crystal & symmetry & system & functional & remark & result & lab value \\
\hline
tetragonal chromium oxide Cr3O4 & I41/amd & - & r2SCANh & - & formation energy -2.33 eV/atom & Cr3O4 (phase not stated): formation enthalpy = -1417.5 kJ/mol, or -2.0987 eV/atom (298 K) \\
MnSi2B2O8 & P-1 & - & r2SCAN+U & the magnetic order is undecided & total magnetic moment per atom 0.38 μ_B/atom & - \\
tetragonal BaClF5 & I4/mcm & - & DFT-HSE06 & - & theoretical smallest direct band-gap energy Eg,dir 4.05 eV & - \\
orthorhombic beryllium zirconium telluride BeZrTe & Cmcm & temperature: 1900, phases: both & DFT-r2SCAN & - & crystal volume V at T = 1900 K from ab initio MD 23.46 Å³/atom & - \\